Within PBEsol, wurtzite cadmium telluride (biaxial ε∥ = +1%, (11-20) plane) is found to have a strain energy of 1.326 meV atom⁻¹ and a half-trace of the in-plane stress tensor (compression negative) of 0.625 GPa.

Within HISS, Zr2GaSb3 (P-4m2) is found to have a mean atomic volume of 22 Å³/atom.